First-principles data

With DFT (r2SCAN), we obtain for the Li2PbO3 (131) surface (C2/c) a valence band maximum below the vacuum level of 5.94 eV.
With DFT (r2SCAN), we obtain for Cu4FeS4 (I-42m) a formation energy from the elements of -0.39 eV/atom.
Calculations on Y3Sc2Ge3 (P6_3/mcm) with DFT (r2SCAN) yield an average volume per atom of 23.0 Å^3/atom.
Calculations on the Cu3GeS4 (213) surface (I-42m) with DFT (r2SCAN) yield a surface energy of 0.61 J m⁻².
Calculations on Zr3CoSi3 (C2/m) with DFT (r2SCAN) yield a D_calc of 6.00 g cm⁻³, a formation energy with respect to competing phases of -2 meV atom⁻¹, an atomization energy per atom of 6.04 eV/atom and a DOS at E_F of 0.37 per eV per atom.
With DFT (r2SCAN), we obtain for Bi2GeO5 (Cmc2_1) a calculated min. direct gap of 3.13 eV. In experiments on Bi2GeO5 (orthorhombic, Cmc21), the optical gap is 3.35 eV (powder, nanostructure, from absorption edge near 370 nm, nanosheet microflowers, UV-vis diffuse reflectance).
Calculations on Ti2Ru3Sn2 (R3m) with DFT (r2SCAN) yield a total magnetic moment per atom of 0.00 μB per atom.
Calculations on La2FeGaO6 (P2_1/c) (gap: HSE06, wavelength: 589, thickness: 500) with r²SCAN+U with independent particles and HSE06's gap, at long wavelengths yield an independent-particle refractive index in the long-wavelength limit of 2.14 and a Δn(ω→0) in the IPA of 0.030.